Simulation summary

Calculations on HCO* → CH* + O* on Rh(111) already carrying 4.0 × 10¹⁴ C adatoms/cm² (supercell area of 1.01 nm²) with rev-vdW-DF2 (remark: the layer rearranges into a higher form than its reference, and a lower one may exist) yield a dTS(C-O), breaking bond of 1.86 Å, a TS imaginary mode frequency with a frozen slab (absolute value) of 505 cm⁻¹, a net charge on the adsorbate at the saddle point (Bader partitioning) of -0.71 e and a zero-point vibrational energy correction to the forward reaction barrier of -0.06 eV.

With rev-vdW-DF2, we obtain for the reaction CO* → C* + O* on Si-terminated tetragonal WSi2(112) (remark: the surface itself rearranges) a dTS(C-O), breaking bond of 1.80 Å, a TS imaginary mode frequency with a frozen slab (absolute value) of 442 cm⁻¹, a net charge on the adsorbate at the saddle point (Bader partitioning) of -2.66 e and a zero-point vibrational energy correction to the forward reaction barrier of -0.06 eV.

Calculations on the reaction CH3CCHC(CH3)O* → CH3CCHCCH3* + O* on Al/Rh-terminated RhAl(110) with rev-vdW-DF2 yield a dTS(C-O), breaking bond of 1.74 Å, a TS imaginary mode frequency with a frozen slab (absolute value) of 299 cm⁻¹, a net charge on the adsorbate at the saddle point (Bader partitioning) of -1.54 e and a zero-point vibrational energy correction to the forward reaction barrier of -0.06 eV.

Calculations on the reaction CH3C(O)CHC(CH2)O* → CH3CCHC(CH2)O* + O* on Ni/Si-terminated NiSi(111) with rev-vdW-DF2 (remark: the barrier may be far too high, as the path may not begin at the reactant's lowest pose) yield a dTS(C-O), breaking bond of 1.95 Å, a TS imaginary mode frequency with a frozen slab (absolute value) of 326 cm⁻¹, a net charge on the adsorbate at the saddle point (Bader partitioning) of -3.02 e and a zero-point vibrational energy correction to the forward reaction barrier of -0.05 eV.